With MS1, we obtain for NiIn2 (space group P4/mmm, no. 123) an enthalpy of formation of -0.12 eV per atom. With r²SCAN-L, we obtain for ZrVC (space group Cmmm) (remark: doubtful: it includes the strain energy of another functional's geometry) an enthalpy of formation of -0.57 eV per atom. With PET-OMAD-S (machine-learned potential), we obtain for Zn3STeSe (space group Cc) an enthalpy of formation of -0.61 eV per atom. With rSCAN, we obtain for AuSbS2 (space group Cm) (remark: doubtful: it includes the strain energy of another functional's geometry) an enthalpy of formation of 0.01 eV per atom. With vdW-DF-cx, we obtain for CaPdAl6 (space group P4/mmm, no. 123) an enthalpy of formation of -0.38 eV per atom. With r2SCAN, we obtain for CuAlS2 (space group P3m1, no. 156) an enthalpy of formation of -0.85 eV per atom. Calculations on SrAg2PbGe (space group Imm2) with PET-OMat-S (machine-learned potential) yield an enthalpy of formation of -0.25 eV per atom. With HSE06, we obtain for Pt2CuIn (space group Cmmm, no. 65) (remark: doubtful: it includes the strain energy of another functional's geometry) an enthalpy of formation of -0.46 eV per atom. Calculations on MgIn2HfO6 (space group R3, no. 146) with PBEsol yield an enthalpy of formation of -2.38 eV per atom. Calculations on Ga2SeTe2 (space group Imm2, no. 44) with LDA yield an enthalpy of formation of -0.37 eV per atom. Calculations on CuAl2SeTe3 (space group P1) with r2SCAN yield an enthalpy of formation of -0.47 eV per atom. Calculations on ordered Cu3Sn0.5Ge0.5 (space group P-6m2, no. 187) with r²SCAN-L yield an enthalpy of formation of 0.06 eV per atom.